Simulation summary

We ran PBEsol ΔSCF on r²SCAN+rVV10 geometries on an In atom (in C4H10InO3; bonded to O and C, and to 2 O of the surface) of the adsorbed product of the step O-InEt2* + O3 → O-InEt(OOOEt)* (earlier: InEt3 binds at O-H and loses Et as C2H6) on α-cristobalite SiO2 (101) with silanol number αOH = 4.9 nm⁻² (single silanols) (adsorption density 0.61 nm⁻²) (remark: its lab check passed, but had no case like this; its calibration, in a metal, may not carry over; the product may have lower forms) and found that its EB(In 3d5/2) (adsorbate-free surface E_vac = 0, calibrated to one experimental line) is 450.80 eV. We ran r²SCAN ΔSCF on r²SCAN+rVV10 geometries on a surface In atom (bonded to 3 As, and to N of the adsorbate; 0.3 Å below the adsorbate-free surface's top heavy atom; one of 2 alike) beside the adsorbed product of the step N2H4 → NHNH2* + H* (N2H4 dissociates at a bond to H) on bare InAs(110) (coverage 0.64 per nm²) (remark: its lab check passed, but had no case like this; its calibration, in a metal, may not carry over; the product may have lower forms) and found that its EB(In 3d5/2) (adsorbate-free surface E_vac = 0, calibrated to one experimental line) is 448.97 eV.